DFT results

| Formula | System | Method | Remark | Specific resistance [fΩ m²] | Landauer conductance per area [×10¹⁵ S/m²] |
|---|---|---|---|---|---|
| N-terminated rock-salt TaN(111) / bcc Mo(110) junction | lower crystal first, 5:6 ratio of surface cells, max. strain 0.7%, 19° between close-packed directions of adjacent crystals | PBEsol + Landauer transport | the same calculation in r2SCAN missed its lab check on sharp joins of pure metals; an idealized interface; a form of nearly equal energy has another resistance; a layer is distorted or partly rebuilt | 2.12 | 0.3530 |